{"compound": "Os₃Mn₂La₃O₁₄", "space_group": "C2, no. 5", "method": "r2SCAN+U", "atomic volume [Å³/atom]": 12.9}
{"compound": "Mg3NiAlMo6N12", "space_group": "P312", "system": "(0001) surface", "method": "DFT (r2SCAN)", "WF [eV]": 4.10}
{"compound": "Sn₂Al₂O₅", "space_group": "P-1, no. 2", "method": "r2SCAN+rVV10", "enthalpy of formation [eV/atom]": -2.46}
{"compound": "CdFe2Te4", "space_group": "P21", "method": "DFT (r2SCAN)", "bulk modulus [GPa]": 22}
{"compound": "Ti₂SiAs", "space_group": "Cmcm, no. 63", "method": "DFT (r2SCAN)", "computed energy band gap [eV]": 0.00}
{"compound": "Cr₄FeNaS₈", "space_group": "F-43m, no. 216", "system": "start: HSE06", "method": "DFT (HSE06)", "E_g (HSE06 starting point for G₀W₀) [eV]": 1.55}
{"compound": "CrSrN₂", "space_group": "I-42d, no. 122", "method": "hybrid DFT (HSE06)", "computed lowest direct bandgap [eV]": 0.14}
{"compound": "Al₂MgSbAsSe₄", "space_group": "P3m1, no. 156", "method": "hybrid DFT (HSE06)", "computed lowest direct bandgap [eV]": 0.89}
{"compound": "Cu₂YSr₂O₆", "space_group": "I4/mmm, no. 139", "method": "DFT (r2SCAN)", "ρ_calc [g cm⁻³]": 5.75, "cohesive energy [eV/atom]": 5.25, "density of states at the Fermi energy [per eV per atom]": 0.17}
{"compound": "MgRu3Sb3", "space_group": "Pm", "method": "r2SCAN+rVV10", "enthalpy of formation [eV/atom]": -0.09}
{"compound": "MgSc2SiO6", "space_group": "Pbcm", "system": "no spin", "method": "r2SCAN+U", "computed energy band gap [eV]": 3.28}
{"compound": "Ni2P2O7", "space_group": "Cc", "method": "r2SCAN+U", "magnetization M [μB/atom]": 0.00}